First-principles data

According to r2SCAN+rVV10, initially bare RuAl(110), after adsorbing 4.0 F per nm² (1.00 nm² cell) (remark: a rebuilt layer, which a real surface needn't reach; from a provisional projection; r2SCAN+rVV10's magnetism here may be an artefact) has a ⟨ICOHP⟩ of intact Al–Ru back bonds, before modification, surface Al sites taking up 1 added F of -1.86 eV and a bond-averaged ICOHP for intact back bonds from surface Al with 1 added F to neighboring Ru, after modification of -1.88 eV.
At the r2SCAN+rVV10 level, O-covered Ru(10-10) at a coverage of 13.1 O atoms/nm², starting from the clean surface (0.92 nm² supercell) (remark: from a provisional projection; r2SCAN+rVV10's magnetism here may be an artefact) shows an initial-state average ICOHP of the back bonds to Ru left unbroken, for surface Ru that gains 2 added O neighbors of -1.60 eV and a mean ICOHP of the intact Ru–Ru back bonds after modification, for surface Ru bonded to 2 added O of -1.26 eV.